Computed values

[PBEsol] Pt2CoNiAl6 in Pm, +4.5% biaxial strain in the (001) plane: electronic density of states near the Fermi level (within about 0.2 eV) = 0.318 states/eV per atom, energy difference ΔE with respect to the unstrained lattice = 48.59 meV atom⁻¹, average in-plane stress (tensile positive) = 11.06 GPa
[r2SCAN+SOC] ScZr2Au3Al3 in Amm2, no. 38, lattice fixed to that of ScZr2Cu3Al3: electronic density of states near the Fermi level (within about 0.2 eV) = 0.336 states/eV per atom
[HSE06] PuSe2 in P4/nmm, no. 129, +1.5% biaxial strain parallel to (001): electronic density of states near the Fermi level (within about 0.2 eV) = 0.160 states/eV per atom, spin polarization P close to the Fermi level = 17.43 %, largest atomic spin magnetic moment = 4.773 μB
[r2SCAN+rVV10] Fe3Ni4 in R3, no. 146 (remark: doubtful: the average over energy may be far from the value at the Fermi level itself, and can even change the other way): electronic density of states near the Fermi level (within about 0.2 eV) = 0.795 states/eV per atom
[TM] B2 RuGa, (001) biaxial strain, ε∥ = +1.5%, ε⊥ = 0: electronic density of states near the Fermi level (within about 0.2 eV) = 0.907 states/eV per atom, ⟨vF⟩ = 4.757 10⁵ m/s, energy difference ΔE with respect to the unstrained lattice = 8.419 meV atom⁻¹, average in-plane stress (tensile positive) = 6.455 GPa
[PBEsol] Ta3V3In2 in I4mm, no. 107: electronic density of states near the Fermi level (within about 0.2 eV) = 0.676 states/eV per atom, GH = 79.49 GPa, Hill Young's modulus EH = 204.0 GPa, elastic stiffness c11 = 284.1 GPa, elastic stiffness c12 = 94.85 GPa, elastic stiffness c13 = 111.2 GPa
[r2SCAN+D3(BJ)] Sb2AsTe2 in C2/m, no. 12: electronic density of states near the Fermi level (within about 0.2 eV) = 0.146 states/eV per atom
[HSE06] USnS in P4/nmm, no. 129 (remark: doubtful: the cells may be in different spin or electronic states, so their differences needn't come from the stated change): electronic density of states near the Fermi level (within about 0.2 eV) = 0.397 states/eV per atom, spin polarization P close to the Fermi level = 22.50 %, largest atomic spin magnetic moment = 2.591 μB
[r2SCAN] RePtS3Se in P3m1: electronic density of states near the Fermi level (within about 0.2 eV) = 0.418 states/eV per atom, spin polarization P close to the Fermi level = 82.88 %, largest atomic spin magnetic moment = 0.729 μB
[r2SCAN+D3(BJ)] Nb2GeSe2 in R-3m, -3.6% uniaxial strain along [1-100] (remark: doubtful: the average over energy may be far from the value at the Fermi level itself, and can even change the other way): electronic density of states near the Fermi level (within about 0.2 eV) = 0.496 states/eV per atom
[r2SCAN] Rb2NbBr2I4 in C2/m, +0.5% uniaxial strain along [100]: electronic density of states near the Fermi level (within about 0.2 eV) = 1.008 states/eV per atom
[r2SCAN] MgZnSSe in P2/m, at 3 GPa: electronic density of states near the Fermi level (within about 0.2 eV) = 0.121 states/eV per atom
[PBEsol] NbTe in P63/mmc, no. 194, (11-20) biaxial strain, ε∥ = +2%, ε⊥ = 0: electronic density of states near the Fermi level (within about 0.2 eV) = 0.547 states/eV per atom, ⟨vF⟩ = 3.602 10⁵ m/s, energy difference ΔE with respect to the unstrained lattice = 14.40 meV atom⁻¹, average in-plane stress (tensile positive) = 5.069 GPa
[PBEsol] MgMoF6 in R-3, no. 148: electronic density of states near the Fermi level (within about 0.2 eV) = 0.873 states/eV per atom, spin polarization P close to the Fermi level = 100 %, largest atomic spin magnetic moment = 1.241 μB
[LDA] Pd5NiGe4 in Pm, no. 6, uniaxial strain ∥ [100]: +1.5%: electronic density of states near the Fermi level (within about 0.2 eV) = 0.212 states/eV per atom
[LDA] TaSe2 in R-3m, no. 166, (0001) biaxial strain, ε∥ = +1.6%, ε⊥ = 0: electronic density of states near the Fermi level (within about 0.2 eV) = 0.621 states/eV per atom, ⟨vF⟩ = 4.371 10⁵ m/s